Simulation summary

According to AMSET without the carriers' screening of phonons (r2SCAN's bands fitted to HSE06's, with spin-orbit coupling), chalcopyrite BeSnAs$_2$ has a μ$_n$ at 300 K from AMSET of 409 cm²/Vs, an AMSET-calculated power factor (PF) at 300 K, maximised over electron concentration of 20.8 μW/(cm K²), an AMSET thermopower at n = 10¹⁹ cm⁻³ and T = 300 K of -252 μV/K, a maximum n-type thermoelectric figure of merit at 300 K for an assumed κ$_L$ of 0.49, an AMSET electron mobility along the second-best axis at 300 K of 569 cm²/Vs and a polar optical phonon scattering rate of electrons in the pure crystal at 300 K of 12.7 per ps.